PET-MAD-S 1.6+D3(BJ) (machine-learned potential) gives C6H4F4Br2As2 [P-1] a Hill shear modulus of 2.74 GPa, a Hill-averaged Young's modulus of 7.18 GPa and a VRH Poisson's ratio of 0.310.

MACE-MPA-0 (machine-learned potential) predicts that tetragonal TaAu₆Sb [P4/mmm] has a Hill shear modulus of 13.78 GPa, a Hill-averaged Young's modulus of 39.80 GPa, a single-crystal elastic constant C11 of 147.5 GPa, a single-crystal elastic constant C12 of 106.6 GPa, a single-crystal elastic constant C13 of 110.8 GPa and a single-crystal elastic constant C33 of 120.8 GPa.

SevenNet-0 (machine-learned potential) predicts that NbNi7 [Fm-3m] has a Hill shear modulus of 64.55 GPa, a Hill-averaged Young's modulus of 176.0 GPa, a single-crystal elastic constant C11 of 260.2 GPa, a single-crystal elastic constant C12 of 191.8 GPa, a single-crystal elastic constant C44 of 98.59 GPa and a VRH Poisson's ratio of 0.363.

PET-OMat-S (machine-learned potential) predicts that tetragonal CoPtMn₂ [I4̄m2] has a Hill shear modulus of 74.61 GPa, a Hill-averaged Young's modulus of 192.6 GPa, a single-crystal elastic constant C11 of 192.0 GPa, a single-crystal elastic constant C12 of 137.3 GPa, a single-crystal elastic constant C13 of 105.6 GPa and a single-crystal elastic constant C33 of 318.5 GPa.